{"formula": "VMoN2", "sg": "P4/mmm", "xc": "hybrid DFT (HSE06)", "remark": "doubtful", "magnetization M [μ_B/atom]": 0.01}